DFT results

| crystal | system | theory | remark | result |
|---|---|---|---|---|
| interstitial O in a stack of a-Al2O3 between Mo(110) electrodes, O-enriched by 6.2 per nm² | d = 1.1 Å from the electrode's outermost plane, interface 2, 8.9×10¹³ cm^-2 | DFT-r2SCAN | one site in one model; not checked against measurements | formation energy at the metal gate Fermi level, chemical potential from O2 molecules -4.11 eV |
| Y_Hf in a stack of (010)-oriented m-HfO2 between (001)-oriented TiN electrodes | 2.8 Å from the outer electrode plane, interface 1, nearest neighbours 7 O, 9.4×10¹³ per cm² | DFT-PBEsol | one site in one model; not checked against measurements | formation energy at the electrode's Fermi level (against hcp Y and hcp Hf) -0.96 eV |
| V_N in a TaN(001)/a-HfO2/TaN(001) stack | located in the electrode at a distance of 4.5 Å from interface #1, CN = 6 (Ta), areal concentration 8.0×10¹³ cm⁻² | DFT-r2SCAN | one site in one model; not checked against measurements | formation energy at the metal gate Fermi level, chemical potential from N2 molecules 1.03 eV |
| interstitial O in a stack of monoclinic HfO2(010) between W(110) electrodes | 2.5 Å inside the electrode from interface 1, 9.4×10¹³ per cm² | DFT-PBEsol | one site in one model; not checked against measurements | formation energy at the metal gate Fermi level, chemical potential from O2 molecules 0.06 eV |
| interstitial H in a stack of monoclinic ZrO2(010) between TiN(001) electrodes with 5.5 more O per nm² | 2.0 Å from the electrode's outer plane at interface 1, 9.2×10¹³ per cm² | DFT-HSE06 | one site in one model; not checked against measurements | formation energy at the metal gate Fermi level, chemical potential from H2 molecules 0.01 eV |
| N on C's site in a stack of monoclinic HfO2(001) between Ti3AlC(001) electrodes | 2.1 Å inside the electrode from interface 1, at a site bonded to 6 Ti, 7.5×10¹³ per cm² | DFT-r2SCAN | one site in one model; not checked against measurements | formation energy at the electrode's Fermi level (against N2 molecules and graphite) -2.06 eV |
| Al on Pt's site in a stack of monoclinic HfO2(010) between Pt(111) electrodes | in the electrode's outer plane at interface 1, at a site bonded to 1 O + 9 Pt, 9.4×10¹³ per cm² | DFT-r2SCAN | one site in one model; not checked against measurements | formation energy at the electrode's Fermi level (against fcc Al and fcc Pt) -3.25 eV |
| O-vacancy defect in an electrode/orthorhombic Hf0.5Zr0.5O2/electrode sandwich (both electrodes TiN(111), extra O: 5.6 atoms nm⁻²) | interface #1, 1.5 Å from the electrode's outermost atomic layer, first shell of 2 Hf and 3 Ti, 6.3×10¹³/cm² | DFT-PBEsol | one site in one model; the defect moves or rebonds away from this site; not checked against measurements | formation energy at the metal gate Fermi level, chemical potential from O2 molecules 5.19 eV; O scavenging energy, site to electrode interstitial (negative if favorable) 6.28 eV; scavenging energy for moving this site's O into an existing N vacancy in the electrode (negative = favourable) 0.61 eV; E(O moved to nearer interface) − E(O at this site) 0.86 eV |
| interstitial F in a stack of orthorhombic Hf0.5Zr0.5O2 between W(001) electrodes with 6.0 more O per nm² | d = 2.5 Å from the electrode's outermost plane, interface 1, 7.5×10¹³ cm^-2 | DFT-PBEsol | one site in one model; the defect moves or rebonds away from this site; includes a wider rearrangement of the stack; not checked against measurements | formation energy at the metal gate Fermi level, chemical potential from F2 molecules -4.92 eV |
| N on O's site in a stack of amorphous HfO2 and amorphous SiO2 between TiN(001) electrodes with 1.7 more O per nm² | 2.1 Å from the electrode's outer plane at interface 2 (with the amorphous SiO2), at a site bonded to 1 Si + 1 Ti, 8.6×10¹³ per cm² | DFT-PBEsol | one site in one model; not checked against measurements | E_f(EF,electrode) relative to molecular N2 and molecular O2 3.83 eV |